First-principles data

Al5InY6 (Immm) by DFT-r2SCAN => number of electrons in occupied 3p states per Al atom 2.2, occupied Al 3p band centre relative to EF -2.26 eV
ZnMg3Cl8 (R-3m) by r2SCAN+rVV10 shifted to the HSE06 gap => real part of the refractive index at 589 nm with the electric field perpendicular to c 1.77, refractive index along the c axis at 589 nm 1.74
PuDy3K4S8 (R-3m) by r2SCAN+rVV10 => n-type DOS effective mass 9.4 m_e, conduction-band effective DOS at room temperature 7.2e+20 per cm³, energy of the next same-spin conduction band above the lowest conduction band 0.03 eV, energy offset to the CBM of the other spin channel 0.40 eV, density of states effective mass of holes 13 m_e, effective density of states in the valence band at room temperature 1.2e+21 per cm³
NaAg2HF4 (Fmm2) by DFT-r2SCAN => energy above the ground-state hull 70 meV/atom, energy of cohesion 3.29 eV atom⁻¹, crystal density 4.60 g/cm3